P substituting for Si at the (131) twin boundary in C54 TiSi2, 1.37 solute atoms per nm², with a the shortest axis and c the longest by DFT (PBEsol) (remark: not checked against measurements) -> energy of segregation from the same kind of site in bulk TiSi2 to the most stable site (negative if bound) -0.08 eV